DFT results

With hybrid DFT (HSE06), we obtain for a silver-for-magnesium substitution (Ag_Mg) in Sr4Mg3 (Cmmm, #65) (1/12 substitution) a density of states within about 0.4 eV of the Fermi level of 0.882 states/eV per atom.
Calculations on Cs2AuMnBr6(100) (I4/mmm, #139) (d_slab = 7.7 Å) with DFT (r2SCAN) yield a surface energy of 0.13 J/m².
Calculations on Mg2Co3Ga (P63/mmc, #194) with DFT (PBEsol) yield an elastic constant C13 of 73.98 GPa, an elastic constant C33 of 206.0 GPa, an elastic constant C44 of 56.29 GPa, a largest spin moment on one atom of 1.262 μB, a Poisson's ratio (Hill average) of 0.288 and a longitudinal speed of sound in a polycrystal of 5.873 km/s.
Calculations on a neutral interstitial lithium atom (Li_i) in SnGe6Si9 (Pm, #6) (32-atom host supercell, chemical potentials taken from the elemental phases) with DFT (PBEsol) yield a defect formation energy of -0.04 eV.
With MACE-MPA-0 (machine-learned potential), we obtain for a zirconium-for-aluminum substitution (Zr_Al) in RuAl2 (Fddd, #70) (1/16 substitution) a substitution energy of 0.97 eV.
With MACE-MPA-0 (machine-learned potential), we obtain for a neutral Rh vacancy (next to 6 Rh and 6 Ru) in Ru4Rh5 (I4/mmm) (27-atom cell, Rh-rich) a defect formation energy of 2.29 eV.
With hybrid DFT (HSE06), we obtain for BaPtAl2(11-20) (R3m, #160) (d_slab = 10.9 Å) a calculated band gap of 0.00 eV.
With hybrid DFT (HSE06), we obtain for SiSn(001) (Fmmm, #69) (hydrogen-terminated film, 16.4 Å thick) a calculated band gap of 0.31 eV.
Calculations on the neutral sulfur vacancy (V_S) (next to 1 Cd and 3 Zn) in CdZn2S3 (R3m, #160) (24-atom host supercell, chemical potentials taken from the elemental phases) with DFT (PBEsol) yield a defect formation energy of 3.37 eV.
With DFT (PBEsol), we obtain for the (110) surface of Ti3SiO (Cmcm) (9.0 Å film) a surface energy of 2.31 J/m².
With DFT (r2SCAN), we obtain for Ca3Ga2Ge2(010) (Immm, #71) (d_slab = 6.7 Å) a work function of 3.60 eV.
Calculations on Rb2K2OBr2(100) (I4/mmm, #139) (d_slab = 10.3 Å) with DFT (PBEsol) yield an ionization potential of 2.65 eV.
With DFT (r2SCAN), we obtain for a neutral Y vacancy (next to 1 Bi and 5 Te) in Y4BiTe3 (I4/mmm) (40-atom cell) a density of states within about 0.4 eV of the Fermi level of 0.465 states/eV per atom.
Calculations on Cu4Sn3Bi (Pmm2, #25) with N12 yield a density of states within about 0.4 eV of the Fermi level of 0.358 states/eV per atom.
Calculations on the neutral rhodium vacancy (V_Rh) (4-fold site) in La2Rh3GaSi4 (P-4m2, #115) (30-atom host supercell, chemical potentials taken from the elemental phases) with hybrid DFT (HSE06) (remark: doubtful: it includes the strain energy of another functional's geometry) yield a defect formation energy of 1.73 eV.
With PET-MAD-S 1.6 (machine-learned potential), we obtain for RaCd2P2 (I4/mmm) (remark: without LO-TO splitting) a top optical phonon of 264 cm⁻¹.
Calculations on Bi substituting for Sn in VSnO2 (R-3m) (1 in 7) with DFT (r2SCAN) (remark: doubtful: the cells may differ in a second way, such as a distortion that only some of them made, so their differences needn't come from the stated change) yield a substitution energy of 0.56 eV.
Calculations on a tantalum-for-zirconium substitution (Ta_Zr) (site 3 of 3) in HfZr3S6Se2 (P2/m, #10) (1/6 substitution) with r2SCAN+D3(BJ)-ATM yield a substitution energy of 2.21 eV.
Calculations on a barium-for-potassium substitution (Ba_K) in K2AgCuTe2 (P-6m2, #187) (1/8 substitution) with DFT (PBEsol) (remark: doubtful) yield a substitution energy of -0.42 eV.
With r2SCAN+SOC, we obtain for Ga4N3P(11-20) (R3m, #160) (d_slab = 8.3 Å) an electron affinity of 4.24 eV.
With DFT (r2SCAN), we obtain for the (001) surface of IrPt (I41/amd) (7.8 Å film) a calculated band gap of 0.00 eV.
With vdW-DF2, we obtain for Mo3Te4 (R-3) (remark: doubtful) a calculated gap between filled and empty levels of 0.053 eV.
Calculations on Pd4Au2Cu5(100) (C2/m, #12) (d_slab = 6.4 Å) with OFR2 yield a work function of 4.76 eV.
With DFT (r2SCAN), we obtain for MoBiF6 (R-3, #148) a largest spin moment on one atom of 1.991 μB.
Calculations on the (001) surface of Pb4CdS5 (I4/m) (8.8 Å film) with HISS yield a calculated band gap of 2.04 eV.
Calculations on SrCu (R-3m, #166) with DFT (PBEsol) yield an energy of formation of -0.06 eV per atom.
With hybrid DFT (HSE06), we obtain for an oxygen-for-carbon substitution (O_C) (next to 5 Nb and 1 Ti) in TiNb2WC2 (Pm, #6) (1/8 substitution) a density of states within about 0.4 eV of the Fermi level of 0.297 states/eV per atom.
With hybrid DFT (HSE06), we obtain for a (100)-oriented film of MoAl (roughly 8 angstroms thick) a work function of 4.09 eV.
With TPSS, we obtain for CaMg2AsP (Cmmm, #65) a volume of 22.5 Å³ per atom.
With SCAN+rVV10, we obtain for B2 RuAl (Pm-3m, #221) a density of states within about 0.4 eV of the Fermi level of 0.730 states/eV per atom.
With DFT (r2SCAN), we obtain for a neutral N vacancy (next to 1 Al and 5 Ta) in Ta2MoAlN2 (P4/nmm) (48-atom cell) a mean outward shift of the defect site's first shell of neighbours of -0.099 Å and a largest shift of a host atom of 0.289 Å.
With MACE-MPA-0 (machine-learned potential), we obtain for an oxygen-for-nitrogen substitution (O_N) (site 3 of 7) in Sc4In3N7 (Imm2, #44) (1/14 substitution) a substitution energy of -3.02 eV.